bare In0.5Ga0.5As(110), O atom (bonded to H and C, and to Ga of the surface) of intact adsorbed MeOH, coverage 0.69 per nm² | r2SCAN ΔSCF on r2SCAN+rVV10 geometries (remark: its lab check passed, but had no case like this; the alloy is an ordered stand-in) | core-level O 1s binding energy (from the vacuum level of the adsorbate-free surface, calibrated to one measured line): 538.36 eV
(101)-oriented alpha-cristobalite SiO₂ with 4.9 Q3 Si-OH surface sites per nm², band of the symmetric C-H stretch of CH3 bonded to Ga (2 modes per cell) at the reacting site after the step O-SiMe3* + GaMe3 → O-GaMe2* + SiMe4 (earlier: SiMe3(NMe2) binds at O-H and loses NMe2 as HNMe2), cell covering 1.6 square nanometres | PBEsol (remark: not checked against measurements; the product may have lower forms) | infrared intensity (per cell, field normal to the surface): 1.9 km/mol
a-InGaZnO (In:Ga:Zn = 3:2:1), O atom (bonded to 3 In; 2.06 Å from the defect) at interstitial H (charge -1; as a hydroxyl; nearest metals Ga at 2.3 Å, Ga at 2.6 Å, Zn at 2.6 Å, Ga at 2.7 Å and In at 2.9 Å) | r2SCAN (remark: such values missed their lab check; a learned potential made the glass; it may ionize in a larger cell; metals trap two of the electrons, and in HSE06 such forms are almost never as stable as charge +1) | quadrupole coupling C_Q of ¹⁷O: 4.47 MHz | field-gradient asymmetry η: 0.52
the aqueous cleavage of the Si-Si bond of SiF-Si at a corner of a ten-atom cage cut from silicon and capped with H, as on a (111) face (a cluster model of silicon) by acid hydrolysis with H3O⁺, 3 further explicit waters, etchant at 1 mol/L, associative path | ωB97M-V/C-PCM//B3LYP-D4 (remark: this method missed its lab check; no saddle was found, so a constrained structure stands in for it; probably too high, as the hydronium must stay beside the bond) | Gibbs energy of the second transition state relative to the separated reactants (Si-Si breaks and H transfer, 25 °C): 192.0 kJ/mol
isolated Ni atom adsorbed on graphene at +3% biaxial strain | PBEsol (remark: the same calculation in r2SCAN+rVV10 missed its lab check on metal adatoms) | adsorption energy from the free atom (negative if bound): -2.454 eV
TiSi₂ (space group Fddd), molybdenum atoms randomly occupying titanium lattice sites, concentration 36% on the titanium sublattice, 11.9 per 100 sites overall | PBEsol | typical distance from Mo to the nearest Mo: 3.19 Å | typical distance from Mo to the nearest Ti: 3.16 Å | typical distance from Mo to the nearest Si: 2.53 Å | typical distance from Ti to the nearest Ti: 3.15 Å | typical distance from Ti to the nearest Si: 2.52 Å | typical distance from Si to the nearest Si: 2.49 Å
SiC (space group P6₃mc), B_Si at the Si core of the Frank partial bounding an intrinsic stacking fault, polytype 4H, Burgers vector b = 1/4[0001], line sense ⟨11-20⟩, fault lying in (0001), best core structure located, defects 12.3 Å apart along the core | HSE06 on r2SCAN geometries (remark: the same calculation in r2SCAN missed its lab check in Si) | binding energy to the dislocation (positive if they attract, Fermi level at mid-gap, charge +1 at the core and -1 in the bulk): 1.30 eV | binding energy to the dislocation (positive if they attract, charge 0): 2.71 eV | binding energy to the dislocation (positive if they attract, charge -1): 1.00 eV
fluorinated monoclinic HfO₂(1̄11) surface at a F coverage of 18.3 nm⁻², ligand transfer F* + Al(CH3)3 → CH3* + AlF(CH3)2, which hands CH3 to a top Hf atom (originally bonded to 5 F and 3 O; already with 1 CH3 in place of as many F), simulation cell with a 1.31 nm² cross-section parallel to the surface | RPBE//r2SCAN+rVV10 (remark: not checked against measurements; the starting surface has a lower form; the surface is metastable, as it has a lower form) | adsorption energy before reaction (negative if bound): 0.06 eV | reaction energy (from the separated reactants to the separated products, in the surface's lowest form found): 0.78 eV
amorphous In-Ga-Zn oxide (In:Ga:Zn = 1:2:1), Ga atom (bonded to 4 O at 1.84 to 1.93 Å), defect-free, quenched sample 6 | HSE06 on r2SCAN geometries (remark: such values missed their lab check; a learned potential made the glass) | quadrupole coupling C_Q of ⁷¹Ga: 23.5 MHz
monoclinic Ga₂O₃, Ga-site Ti neighboring Ga-site Al, charge 0, spin 1/2, on the Ga site with 6 O at a mean 2.00 Å and the Ga site with 6 O at a mean 2.00 Å, about C1 symmetry, nucleus: Ga with 4 O at 1.83 to 1.86 Å, 3.46 Å from the atom with the most spin | r2SCAN on HSE06 geometries | quadrupole coupling eQVzz/h of ⁶⁹Ga: 14.7 MHz | net spin on the atom (in its Voronoi cell): 0.000 electrons
reaction HI* → H* + I* on Al-terminated θ-CuAl2(001) precovered with 6.8 I per nm², 1.46 nm² of surface per periodic cell | rev-vdW-DF2 (remark: the surface itself rearranges; the barrier may be too low, as DFT didn't follow the whole path) | I-H distance in the transition state (breaking bond): 2.10 Å | magnitude of the transition state's imaginary frequency (rigid slab): 571 cm-1 | net Bader charge on the adsorbate in the transition state: -0.64 e | zero-point correction to the forward barrier: -0.07 eV
(100)-oriented germanium (2×1 surface, 1 OH + 1 H on each dimer, all OH on one side of the dimer row), etch step (*Ge)2(*GeH)Ge(OH) + HF(g) + HF(g) → (*Ge)(*GeH)GeF(OH) + *GeH + HF(g) (HF breaking the Ge-Ge back bond, with a second HF as the proton's relay), at the Ge that loses its 2.44 Å bond, starting from O at 1.80 Å and Ge at 2.44, 2.45, 2.52 Å, 1.28 nm² surface cell | transition-state theory on HSE06-D3(BJ)//r2SCAN+rVV10 (remark: r2SCAN+rVV10 missed its lab check on barriers; the relay never takes the proton) | log10 of the rate constant of crossing the barrier in s⁻¹ (from the adsorbed state, 25 °C): -20.1 | log10 of the rate constant of crossing the barrier in s⁻¹ (from the adsorbed state, 250 °C): -5.6 | log10 of the rate constant of crossing the barrier in s⁻¹ (from the adsorbed state, 600 °C): 2.3
reconstructed hydroxylated tetragonal SrTiO₃(001) with SrO termination, μ2-OH bridging two Sr plus lattice OH, after substitution of 6.6 OH/nm² by F, simulation cell with a 1.21 nm² cross-section parallel to the surface | r2SCAN+rVV10 | highest occupied level of the slab's upper half (relative to vacuum): -6.39 eV | lowest unoccupied level of the slab's upper half (relative to vacuum): -3.77 eV
hexagonal GaN, Ga-site Mn neighboring Ga-site Be, most stable geometry for each charge state | DD-r2SCAN (remark: not checked against measurements) | lowest principal value of the elastic dipole (positive if it expands the crystal) (charge 0): -12.1 eV | middle principal value of the elastic dipole (positive if it expands the crystal) (charge 0): -10.4 eV | highest principal value of the elastic dipole (positive if it expands the crystal) (charge 0): -5.2 eV
diffusion of the interstitial Cu along the Σ5 (001) twist grain boundary in rock-salt TiN | RPBE (remark: not checked against measurements) | segregation energy from the same defect in bulk TiN (negative if bound): -6.81 eV
lone Zr adatom at a step of Mo(110) whose edge runs along a close-packed row | RPBE (remark: the same calculation in r2SCAN+rVV10 missed its lab check on barriers) | hopping barrier on the upper terrace: 0.269 eV | hopping barrier along the step's foot: 0.453 eV | barrier for descending the step by a hop, from its upper edge: 1.331 eV | Ehrlich-Schwoebel barrier by a hop (descent saddle less terrace saddle): 1.414 eV | barrier for descending the step by exchange, from its upper edge: 0.873 eV | Ehrlich-Schwoebel barrier by exchange (descent saddle less terrace saddle): 0.956 eV